First-principles data

| Compound | Symmetry | System | Functional | Remark | ΔV<sub>m</sub> (> 0 if the migration barrier rises under compression) [Å³] |
|---|---|---|---|---|---|
| cubic yttria | Ia-3 | diffusion of interstitial Mn, path: the lowest for long-range travel, charge +3 | DFT-r2SCAN | depends on the cell's size; a rival form or path lies close; not checked against measurements | -4.1 |